| compound | system | method | remark | result |
|---|---|---|---|---|
| CCHCHC adsorbed on O-precovered Rh(211) with 5.6 O atoms per nm² | surface cell area 1.07 nm² | RPBE//rev-vdW-DF2 | the same calculation in rev-vdW-DF2 missed its lab check on clean surfaces; the layer rearranges into a higher form than its reference, and a lower one may exist; the search may have missed a lower arrangement of the layer | reaction energy of formation from gaseous CH4 and gaseous H2 6.03 eV; change in adsorption energy relative to the clean surface (positive = weaker binding) 0.74 eV |
| Mo(cyclo[CCHCHCHCH]) adsorbed on Mo/Si-terminated tetragonal MoSi2(110) | - | optB88-vdW//rev-vdW-DF2 | the same calculation in rev-vdW-DF2 missed its lab check | formation energy referenced to solid Mo and gas-phase CH4 and H2 5.54 eV |
| iPr-amd adsorbed on Al/Cu-terminated η2-CuAl(001) (axes b < c < a) | iPr-amd: N,N'-diisopropylacetamidinate | optB88-vdW//rev-vdW-DF2 | the same calculation in rev-vdW-DF2 missed its lab check | formation energy relative to CH4(g), NH3(g) and H2(g) 4.23 eV |
| Cl at an interstitial site in amorphous In-Ga-Zn oxide (In:Ga:Zn = 1:3:2 at. ratio) | at a site hosting a chloride anion at q = -1, Cl coordinated to two Ga (2.35 Å, 2.55 Å), EF = EC, ½Cl2 reference | HSE06 hybrid DFT | a learned potential made the glass; not checked against measurements; one site in one model; includes a lasting rearrangement of the glass | E_f (q = -1) -1.05 eV |
| N_O near the a-HfO2/a-InGa3Zn2O8 interface | 1.1 Å into the amorphous HfO2 from interface 1, at a site bonded to 3 Hf, Fermi level at the VBM of amorphous InGa3Zn2O8, against N2 molecules and O2 molecules | r2SCAN meta-GGA | one site in one model; not checked against measurements | E_f (q = 0) 5.30 eV; E_f (q = -1) 6.58 eV |
| CH2CHCH2 on Ir(211) with 7.3 preadsorbed CO per nm² | surface cell area 1.09 nm² | rev-vdW-DF2 | this method missed its lab check on clean surfaces; the layer rearranges into a higher form than its reference, and a lower one may exist; the layer has a lower arrangement that the search missed | reaction energy of formation from gaseous CH4 and gaseous H2 1.61 eV; change in adsorption energy relative to the clean surface (positive = weaker binding) 0.82 eV |
| TaF on Si-terminated TaSi2(10-12) with 15.7 preadsorbed Si atoms per nm² | surface cell area 1.53 nm² | optB88-vdW//rev-vdW-DF2 | the same calculation in rev-vdW-DF2 missed its lab check on clean surfaces; the layer has a lower arrangement that the search missed; the layer is metastable | formation energy referenced to solid Ta and gas-phase HF and H2 -2.23 eV |
| interstitial Cl in amorphous In-Ga-O with an In/Ga atomic ratio of 3/1 | at a site hosting a chloride anion at q = -1, Cl coordinated to two In (2.56 Å, 2.60 Å), EF = EC, ½Cl2 reference | HSE06 hybrid DFT | a learned potential made the glass; not checked against measurements; one site in one model | E_f (q = -1) 0.02 eV |
| SiHCl2 coadsorbed with a pre-existing CH3 adlayer (10.3 per nm²) on Si-terminated C54-TiSi2(111) | surface cell area 1.36 nm² | RPBE//rev-vdW-DF2 | the same calculation in rev-vdW-DF2 missed its lab check on clean surfaces; the surface itself rearranges; includes a transfer of charge that depends on the cell, and is probably overstated; the layer has a lower arrangement that the search missed; may include a further rebuilding of the surface | formation energy relative to HCl(g), SiH4(g) and H2(g) 0.12 eV |
| N on O's site in amorphous Ga-Zn oxide (Ga:Zn = 5:1) | at an O site originally bonded to Ga at 1.81 Å, Ga at 1.92 Å, Zn at 2.02 Å, Fermi level at the conduction band minimum, against ½N2 and ½O2 | HSE06 hybrid DFT | a learned potential made the glass; not checked against measurements, and a related check on crystals missed; one site in one model | E_f (q = +1) 6.00 eV; E_f (q = -1) 2.97 eV |
| CH3CHCHC* on Al-terminated Ni2Al3(10-11) | - | rev-vdW-DF2 | this method missed its lab check | reaction energy of formation from gaseous CH4 and gaseous H2 3.24 eV |
| atomic Si adsorbed on Co/Si-terminated CoSi(100) precovered with 13.7 Si per nm² | surface cell area 1.17 nm² | rev-vdW-DF2 | this method missed its lab check on clean surfaces; the surface itself rearranges | reaction energy of formation from gaseous SiH4 and gaseous H2 0.03 eV; change in adsorption energy relative to the clean surface (positive = weaker binding) 0.34 eV |
| a Mo vacancy near the interface of amorphous SiO2 on monolayer MoS2 | 3.1 Å into the monolayer MoS2 from interface 1, at a site bonded to 6 S, Fermi level at the VBM of monolayer MoS2, against bcc Mo | HISS | one site in one model; a hybrid's energy for a metal is a doubtful reference; not checked against measurements | E_f (q = +1) 7.87 eV |
| interstitial C near the interface of SiO2 on 4H-SiC(11-20) | 0.7 Å into the 4H-SiC from interface 2, bonded to 1 C + 3 Si at charge +2, bonded to 1 C + 3 Si at charge -2, Fermi level at the VBM of 4H-SiC, against graphite | r2SCAN meta-GGA | one site in one model; its depth differs with its charge; not checked against measurements | E_f (q = +1) 0.58 eV |
| adsorbed N(CH3)2 on θ-CuAl2(101) with mixed Al/Cu termination | - | optB88-vdW//rev-vdW-DF2 | the same calculation in rev-vdW-DF2 missed its lab check | formation energy relative to CH4(g), NH3(g) and H2(g) 0.70 eV |
| SiH2CH3 adsorbed on Ru/Si-terminated CsCl-type RuSi(110) precovered with 3.1 PF3 per nm² | surface cell area 0.97 nm² | r2SCAN+rVV10//rev-vdW-DF2 | the same calculation in rev-vdW-DF2 missed its lab check on clean surfaces | formation energy relative to CH4(g), SiH4(g) and H2(g) -1.06 eV; change in adsorption energy relative to the clean surface (positive = weaker binding) 0.20 eV |
| an interstitial N2 molecule in amorphous Ga-Zn oxide (Ga:Zn = 1:2) | mean over sites beside voids, Fermi level at the conduction band minimum, against N2 gas | r2SCAN meta-GGA | a learned potential made the glass; not checked against measurements; without dispersion | E_f (q = 0) 0.26 eV |
| O_i point defect near the interface of a-HfO2 on a-InGaZn4O7 | 0.5 Å into the amorphous InGaZn4O7 from interface 1, bonded to 1 Ga + 1 In + 2 Zn at charge 0, bonded to 1 Ga + 1 In + 2 Zn at charge -2, Fermi level at the VBM of amorphous InGaZn4O7, against O2 molecules | r2SCAN meta-GGA | one site in one model; includes a wider rearrangement of the stack; the defect moves or rebonds away from this site; not checked against measurements | E_f (q = 0) 0.33 eV; E_f (q = -1) 1.33 eV; E_f (q = -2) 2.21 eV |
| Si vacancy defect near the (001) Si/Si2N2O interface | in Si, 3.5 Å from interface 2, site coordinated by 4 Si, EF at the Si VBM, chemical potential referenced to Si | HISS | one site in one model; includes a wider rearrangement of the stack; not checked against measurements | E_f (q = -2) 5.40 eV |
| interstitial hydrogen near the interfaces of Si3N4 with the two polar faces of Al0.25Ga0.75N | 5.7 Å into the amorphous Si3N4 from interface 2, the N face, (000-1), of Al0.25Ga0.75N against Si3N4, bonded to 1 N at charge +1, bonded to 1 Si at charge -1, Fermi level at the VBM of Al0.25Ga0.75N, against H2 molecules | HISS | one site in one model; the defect moves or rebonds away from this site; its depth differs with its charge; not checked against measurements | E_f (q = -1) 3.15 eV |
| self-trapped holes (a peroxide at charge +2) in amorphous InGaZnO4 (cooled at 270 K/ps) | VBM O site, atoms within a few Å, initial coordination Zn at 1.94, 1.99 and 2.00 Å and In at 2.22 Å, EF = CBM, reference: perfect film | DD-PBE0 | a learned potential made the glass; not checked against measurements, and a related check on crystals missed; a single hole may be bound too weakly; one site in one model; includes a lasting rearrangement of the glass | E_f (q = +1) 1.97 eV |
| Ni(CH2CHCH2)Cp adsorbed on Ni/Si-terminated NiSi(111) precovered with 1.9 (Cp) per nm² | surface cell area 1.54 nm² | optB88-vdW//rev-vdW-DF2 | the same calculation in rev-vdW-DF2 missed its lab check on clean surfaces | formation energy referenced to the Ni(allyl)Cp molecule in the gas phase -2.17 eV |
| an O vacancy in amorphous Sn-Zn oxide (Sn:Zn = 1:2) | mean over sites, Fermi level at the conduction band minimum, against ½O2 | HISS | a learned potential made the glass; not checked against measurements; some of its traps are shallow in r2SCAN, and may ionise in a larger cell | E_f (q = 0) 3.63 eV |
| CCHCHCHCC adsorbed on Si-terminated tetragonal WSi2(112) precovered with 14.5 Si per nm² | 1.24 nm² cell | optB88-vdW//rev-vdW-DF2 | the same calculation in rev-vdW-DF2 missed its lab check on clean surfaces; the surface itself rearranges; the layer rearranges into a higher form than its reference, and a lower one may exist; the search may have missed a lower arrangement of the layer | reaction energy of formation from gaseous CH4 and gaseous H2 7.41 eV |
| CHCHCHCHC adsorbed on Si-terminated Mo5Si3(110) | - | r2SCAN+rVV10//rev-vdW-DF2 | the same calculation in rev-vdW-DF2 missed its lab check | reaction energy of formation from gaseous CH4 and gaseous H2 6.12 eV |
| interstitial O in amorphous In-Ga oxide (In:Ga = 1:1) | at a site where it rests at charge 0 as a peroxide ion, with O bonded to Ga at 1.89 Å, In at 2.21 Å, and O bonded to In at 2.15 Å, Ga at 2.27 Å, In at 2.37 Å, Fermi level at the conduction band minimum, against ½O2 | r2SCAN meta-GGA | a learned potential made the glass; not checked against measurements, and a related check on crystals missed; a single hole may be bound too weakly; one site in one model | E_f (q = -1) 0.01 eV |
| SiHCl2 adsorbed on Si-terminated PtSi(011) (b < a < c) precovered with 6.3 Cl nm⁻² | surface cell area 1.58 nm² | r2SCAN+rVV10//rev-vdW-DF2 | the same calculation in rev-vdW-DF2 missed its lab check on clean surfaces | formation energy relative to HCl(g), SiH4(g) and H2(g) -1.86 eV; change in adsorption energy relative to the clean surface (positive = weaker binding) 0.99 eV |
| interstitial O near the interface of amorphous HfO2 on monolayer MoS2 | 0.1 Å into the monolayer MoS2 from interface 2, bonded to 3 Hf at charge +2, bonded to 3 Hf at charge -2, Fermi level at the VBM of monolayer MoS2, against O2 molecules | HSE06+D3(BJ) | one site in one model; includes a wider rearrangement of the stack; the defect moves or rebonds away from this site; not checked against measurements | E_f (q = +1) -0.86 eV; E_f (q = 0) -0.76 eV |
| substitutional Zn on the Si site near the a-SiO2/a-InGaZnO4 interface, model 2 | 5.7 Å into the amorphous SiO2 from interface 2, at a site bonded to 4 O, Fermi level at the VBM of amorphous InGaZnO4, against hcp Zn and Si | HISS | one site in one model; a hybrid's energy for a metal is a doubtful reference; not checked against measurements | E_f (q = -1) 11.61 eV; E_f (q = -2) 14.00 eV |
| SiH3 adsorbed on the Ru(10-15) surface with 1.8 preadsorbed acetylacetonate ligands per nm² | 1.69 nm² cell, acac: acetylacetonate | optB88-vdW//rev-vdW-DF2 | the same calculation in rev-vdW-DF2 missed its lab check on clean surfaces | reaction energy of formation from gaseous SiH4 and gaseous H2 -2.52 eV |
| HCO adsorbed on Br-precovered Mo(321) with 6.3 Br atoms per nm² | surface cell area 1.11 nm² | r2SCAN+rVV10//rev-vdW-DF2 | the same calculation in rev-vdW-DF2 missed its lab check on clean surfaces | formation energy relative to CH4(g), H2O(g) and H2(g) 0.91 eV; change in adsorption energy relative to the clean surface (positive = weaker binding) 0.70 eV |
| interstitial H close to the interface of Al2O3 on the In-terminated (001) surface of InP | 4.4 Å into the amorphous Al2O3 from interface 1, the upper cation-terminated (001) face of InP against Al2O3, bonded to 1 O at charge +1, bonded to 2 Al at charge -1, Fermi level at the VBM of InP, against H2 molecules | r2SCAN meta-GGA | one site in one model; not checked against measurements | E_f (q = 0) 2.21 eV; E_f (q = -1) 2.55 eV |